Crystal & Symmetry & Functional & Result \\
\hline
C8H3BrO4Zn & P2_1/c, No. 14 & r2SCAN+rVV10 shifted to the HSE06 gap & onset of direct absorption at 1 per μm 4.26 eV; calculated onset above band gap 0.06 eV; onset of direct absorption at 10 per μm 4.44 eV; direct absorption at 589 nm 0.00 per μm; efficiency of an ideal solar cell 0.5 μm thick by direct absorption 0.0 % \\
Pd4Mg3Sc & P4/mmm, No. 123 & r²SCAN & interband ε2 (3 eV) 9.7; interband ε2 (5 eV) 5.1 \\
VFe2S4 & Cm, No. 8 & r²SCAN & mean Bader basin volume (Fe) 9.9 Å³; mean Bader basin volume (V) 9.5 Å³; mean Bader basin volume (S) 21.6 Å³ \\
GaCuCo2Sc4 & R-3m, No. 166 & r²SCAN & interband ε2 (0.5 eV) 55; interband ε2 (0.75 eV) 46; interband ε2 (1 eV) 26; interband ε2 (1.25 eV) 17; interband ε2 (1.5 eV) 10; interband ε2 (2 eV) 17 \\
Mo6Fe4Zn3O24 & P-1, No. 2 & r2SCAN+U & elastic constant (C11) 145 GPa; elastic constant (C12) 61.7 GPa; elastic constant (C13) 54.0 GPa; elastic constant (C22) 96.9 GPa; elastic constant (C23) 25.2 GPa; elastic constant (C33) 66.7 GPa \\
NbRbCsI6 & C2, No. 5 & r2SCAN+rVV10 & energy above hull 111 meV/atom; cohesive energy 2.92 eV/atom; density 4.15 g/cm³; formation energy with spin-orbit coupling -1.013 eV/atom \\
TiHf3C2Sb2 & P3m1, No. 156 & r²SCAN & states at the Fermi level 0.49 per eV per atom \\
InLuBa2S5 & Cmc2_1, No. 36 & r2SCAN+rVV10 & mean Bader basin volume (Ba) 25.8 Å³; mean Bader basin volume (Lu) 14.2 Å³; mean Bader basin volume (In) 17.9 Å³; mean Bader basin volume (S) 30.2 Å³ \\